{"formula": "KAuCdS2", "sg": "P2/c, #13", "xc": "AM05", "remark": "doubtful: it includes the strain energy of another functional's geometry", "E_form [eV/atom]": -0.64}